compound, case, method, remark, mean nearest-neighbour distance of lead [Å], Pb off-center displacement [Å], average distance from the original host atom to its nearest neighbors before substitution [Å]
Ge (Fd-3m) doped with 1.56 at.% substitutional Pb (6.8×10²⁰ cm⁻³), "periodic impurity array (q = 0), undoped r2SCAN latt. params., site sym. -43m", DFT-r2SCAN, not checked against measurements, 2.631, 0.00, 2.458